{"compound": "orthorhombic K2SeS2", "space_group": "Cmc2_1, #36", "method": "HSE06+D3(BJ)", "remark": "doubtful: it includes the strain energy of another functional's geometry", "energy of mixing ΔE_mix (reference states: K2S3 and K2Se3, both in space group Cmc21) [meV/atom]": -7.193}